Task: estimate the HSE06 with spin-orbit coupling where it matters, averaged at 300 K, over all directions result for CuHg2InSe4 [Cm].
Answer: average hole effective mass (HSE06) 0.52 m_e

Task: estimate the HSE06 with spin-orbit coupling where it matters, averaged at 300 K, over all directions result for Ag2BaS4Sn [I222].
Answer: average hole effective mass (HSE06) 0.47 m_e

Q: What does HSE06 with spin-orbit coupling where it matters, averaged at 300 K, over all directions give for BiGa2P [I-42d] (carriers: holes)?
A: The average hole effective mass (HSE06) is 0.265 m_e.

Task: estimate the HSE06 with spin-orbit coupling where it matters, averaged at 300 K, over all directions result for AsHgInSe [R3m].
Answer: average hole effective mass (HSE06) 0.31 m_e